compound	case	method	remark	ionization potential [eV]
Sn2HfS3Se3	neutral tin antisite on the sulfur site (Sn_S) (next to 3 Sn) in a sheet, 27 atoms/cell	HSE	doubtful	5.9